Simulation summary

With PET-OMat-S (machine-learned potential), we obtain for tin monoselenide [P63mc, #186] (remark: doubtful: it includes the strain energy of another functional's geometry) a formation energy per atom of -0.37 eV/atom. Measurements on SnSe (Pnma) find a formation enthalpy of -21.5 kcal/mol (298 K).